Computed values

| Compound | System | Method | Remark | Result |
|---|---|---|---|---|
| α-cristobalite SiO2 cut along the (101) plane and hydroxylated to 4.9 Q³ Si–OH groups per nm² | etch step (*O)SiF3 + HF(g) → *OH + SiF4(g) (HF breaking the last Si-O back bond), 1.63 nm² cell | HSE06-D3(BJ)//r2SCAN+rVV10 with a CCSD(T) cluster correction | not checked against measurements | binding energy of the reactant to the surface (negative if bound) -0.55 eV; overall reaction energy (isolated reactants to isolated products) 0.04 eV; final-state energy relative to the separated reactants (products still adsorbed) -0.28 eV; desorption energy of the gas-phase product 0.32 eV |
| H-terminated Si(111) (one H per surface Si atom) | etch step (*Si)SiI3 + HCl(g) → *SiH + SiI3Cl(g) (HCl breaking the last Si-Si back bond), 1.15 nm² cell | r2SCAN+rVV10 | not checked against measurements | binding energy of the reactant to the surface (negative if bound) -0.23 eV; overall reaction energy (isolated reactants to isolated products) -0.46 eV; final-state energy relative to the separated reactants (products still adsorbed) -0.81 eV; desorption energy of the gas-phase product 0.35 eV |
| Cl-terminated Si0.5Ge0.5(001)-(2×1) at the in-plane lattice parameter of Si (−2.0% strain) | reaction GeH4(g) + Cl* → H* + GeH3Cl(g) (exchange with a surface group; the two bonds swap partners) at a surface Si atom, 2.36 nm² cell | ωB97M-V//r2SCAN+rVV10 | not checked against measurements; one random arrangement of the alloy | binding energy before reaction (negative if bound) -0.14 eV; reaction energy ΔE, separated reactants → separated products 0.23 eV; reaction energy excluding product desorption (separated reactants to adsorbed products) 0.02 eV; desorption energy of the gaseous product 0.21 eV |